Compound, System, Functional, Remark, Result
Rh(001)/BeAl2O4(100) (olivine type), -, r2SCAN+rVV10 with HSE06 band edges, -, n-SBH 5.37 eV
"Si(110)–Y3Si5 interface, with segregated F", -, r2SCAN with HSE06 band edges, this method failed its lab check, n-SBH 0.37 eV; p-SBH 0.75 eV
cubic TaN(100)/AlInAs2(100) [zincblende (110)], -, r2SCAN+rVV10 with HSE06 band edges, this method failed a lab check: a barrier's change between two metals on one substrate, n-SBH 1.02 eV; p-SBH 0.38 eV
monolayer GeSe on TiN(110), -, r2SCAN+rVV10 with HSE06 band edges, "the sheet didn't stay whole; this method failed a lab check: a barrier's change between two contacts, against spectra", n-SBH 0.915 eV; p-SBH 0.955 eV
Pt-doped TiC(111)/4H-SiC(000-1) interface (Pt on Ti site), 2D concentration of 3.05×10¹⁴ atoms per cm², HSE, the cell has a built-in field; a lone dopant may differ; an idealized interface; the same calculation in r2SCAN failed its lab check on Si and Ge, electron SBH 1.57 eV; hole Schottky barrier height 1.57 eV
P-3m1 ZrTe2(0001) on P63/mmc InSe(0001), -, r2SCAN+rVV10 with HSE06 band edges, this method failed a lab check: a barrier's change between two metals on one substrate, n-SBH 0.52 eV; p-SBH 0.61 eV
I4/mmm ZrH2(101) on Pa-3 FeS2(100), -, r2SCAN+rVV10 with HSE06 band edges, this method failed a lab check: a barrier's change between two metals on one substrate, n-SBH 0.46 eV; p-SBH 1.78 eV
PtSi(101)/InGaSb2(100) [zincblende (110)], -, r2SCAN+rVV10 with HSE06 band edges, this method failed a lab check: a barrier's change between two metals on one substrate, n-SBH -0.24 eV; p-SBH 0.35 eV
AlN(0001)–V2Ga5 interface, -, r2SCAN with HSE06 band edges, this method failed its lab check, n-SBH 2.75 eV; p-SBH 2.86 eV
HfGe2(001)/OsAl2(101), -, r2SCAN+rVV10 with HSE06 band edges, this method failed a lab check: a barrier's change between two metals on one substrate, n-SBH 0.78 eV; p-SBH 0.25 eV
TaS2(0001)/SiGe(110), -, r2SCAN+rVV10 with HSE06 band edges, this method failed a lab check: a barrier's change between two metals on one substrate, n-SBH 0.15 eV; p-SBH 0.86 eV
AlN(0001)–WIr3 interface, -, r2SCAN with HSE06 band edges, this method failed its lab check, n-SBH 3.32 eV; p-SBH 2.29 eV
NdZn(110)/AgScSe2(10-12), -, r2SCAN+rVV10 with HSE06 band edges, this method failed a lab check: a barrier's change between two metals on one substrate; 4f levels left out, n-SBH 0.21 eV; p-SBH 1.14 eV
GaP(110)–ScSn2 interface, -, r2SCAN with HSE06 band edges, this method failed its lab check, n-SBH 1.17 eV; p-SBH 1.06 eV
AlGaN2(000-1)–FeB4 interface, -, r2SCAN with HSE06 band edges, this method failed its lab check, n-SBH 1.58 eV; p-SBH 2.61 eV
Cr2AlC(0001)/BaMg2P2(0001), -, r2SCAN+rVV10 with HSE06 band edges, this method failed a lab check: a barrier's change between two metals on one substrate, n-SBH -0.01 eV; p-SBH 1.76 eV
monolayer WSi2N4 on TiN(110), -, r2SCAN+rVV10 with HSE06 band edges, "this method failed a lab check: a barrier's change between two contacts, against spectra", n-SBH 0.064 eV; p-SBH 2.63 eV
NiSi2(111)–1L α-In2Se3 (tetrahedral In down) interface, -, r2SCAN+rVV10 with HSE06 band edges, "this method failed a lab check: a barrier's change between two contacts, against spectra", n-SBH 0.558 eV; p-SBH 0.98 eV
H-terminated diamond(110)–YSi interface, -, r2SCAN with HSE06 band edges, this method failed its lab check, n-SBH 4.91 eV; p-SBH 0.38 eV
Ru(11-20)–1L TiS3 interface, -, r2SCAN+rVV10 with HSE06 band edges, "the sheet didn't stay whole; this method failed a lab check: a barrier's change between two contacts, against spectra", n-SBH 0.072 eV; p-SBH 1.044 eV
4H-SiC(0001)–Zr2Ga interface, -, r2SCAN with HSE06 band edges, this method failed its lab check, n-SBH 0.97 eV; p-SBH 2.17 eV
In2AsP(001)–Cr3Ge interface, -, r2SCAN with HSE06 band edges, this method failed its lab check, n-SBH 0.12 eV; p-SBH 0.63 eV
GaN(000-1)–ZrAg interface, -, r2SCAN with HSE06 band edges, this method failed its lab check, n-SBH 0.80 eV; p-SBH 2.35 eV
Cu3Au(111) on HfSiO4(101) (zircon structure), -, r2SCAN+rVV10 with HSE06 band edges, -, n-SBH 3.98 eV